Compound; Symmetry; Theory; GGA-PBE inversion energy Δ_inv (negative for inverted band order) [eV]
Li2InSb; Fm-3m, cubic; PBE with spin-orbit coupling; -0.60